When CsLu$_{2}$Cu$_{3}$Se$_{5}$ [Cmcm] is calculated with r²SCAN, the electron DOS effective mass is 0.78 m_0, the electron effective density of states (Nc) at 300 K is 1.7e+19 cm⁻³, the energy difference between the first and second conduction bands is 0.00 eV, the hole effective mass m$_{p}$* is 0.98 m_0, the hole density-of-states effective mass is 1.1 m_0 and the effective density of states in the valence band at 300 K is 2.9e+19 cm⁻³. We ran r2SCAN+rVV10 on LaAsTe [P4/nmm] and found that its product of resistivity and electron mean free path along the least favourable axis is 53.9 ×10⁻¹⁶ Ω m². We ran r²SCAN on Ca$_{4}$RhAg [C2/c] and found that its second-order elastic constant C$_{44}$ is 12.0 GPa, its second-order elastic constant C$_{55}$ is 12.9 GPa, its second-order elastic constant C$_{66}$ is 4.9 GPa, its second-order elastic constant C$_{15}$ is 6.1 GPa, its second-order elastic constant C$_{25}$ is 3.3 GPa and its second-order elastic constant C$_{35}$ is -4.1 GPa. We ran r2SCAN+U on cubic RbMnF$_{3}$ and found that its magnetization M is 0.0 Bohr magnetons per atom. When tin-119 Mössbauer spectra of BaSn$_{2}$O$_{3}$ [Pnna] is calculated with r²SCAN, the Sn isomer shift relative to CaSnO$_{3}$ or SnO$_{2}$ is 2.25 mm/s, the electric quadrupole splitting at the tin nucleus is 2.17 mm/s, the V$_{zz}$ at the Sn nucleus is -25.5 ×10²¹ V/m² and the asymmetry parameter of the electric field gradient at Sn is 0.40. We ran r2SCAN+rVV10 on CsAcVS$_{4}$ [P2$_{1}$/m] and found that its volume is 30 Å^3/atom. We ran r2SCAN shifted to the HSE06 gap on La$_{2}$YSbO$_{7}$ [Imma] and found that its direct absorption edge (α = 1 μm⁻¹) is 4.99 eV, its calculated absorption onset relative to the band gap is 0.46 eV, its direct absorption edge (α = 10 μm⁻¹) is 5.78 eV, its coefficient of direct absorption for 589 nm light is 0.00 per μm and its ideal solar cell efficiency for a 0.5 μm thick absorber with direct absorption only is 0.0 %. When CsSnBrF$_{2}$ [Cm] is calculated with HSE, the calculated band gap is 4.4 eV. When LiCeBe$_{2}$H$_{8}$ [P$\bar{3}$] is calculated with HSE, the calculated direct band gap is 3.39 eV. We ran r²SCAN on Mg2ZnAs2 [P3m1] and found that its slope of E$_{g}$ versus pressure is 9.3 meV/GPa, its calculated volumetric deformation potential of the energy gap is -0.58 eV, its calculated a$_{V}$ (lowest direct gap) is -3.44 eV and its incompressibility K is 62.8 GPa. We ran r²SCAN on BaMg$_{2}$Ga$_{2}$ [I4/mmm] (remark: metallic, and in good metals electrons carry most of the heat) and found that its Pugh ratio (K/G) is 1.31, its P-wave velocity V$_{P}$ is 4.46 km s⁻¹, its transverse sound velocity is 2.75 km s⁻¹, its average sound speed v$_{avg}$ is 3.03 km s⁻¹, its Debye temperature is 306 K and its κ$_{L}$,min is 0.64 W/mK. When K2Pt3US6 [Fmmm] is calculated with r²SCAN, the U spin moment magnitude (with SOC) is 1.72 Bohr magnetons and the net spin moment with SOC is 1.89 μB per formula unit.